Computed values

amorphous TiO2 with 4.1 OH per nm², HfCl4 adsorbed on a full inhibitor layer of pyridine (bound by pyridine + H* → C5H6N*; 1.4 per nm²), less one molecule per cell,, 1.46 nm² cell, gas at 10 Pa by transition-state theory on HSE06-D3(BJ)//r2SCAN+rVV10 (remark: not checked against measurements; one patch of a glass that a learned potential made; with estimated vibrations) -> log10 θeq of the intact molecule at 250 °C, neglecting reactions 0.0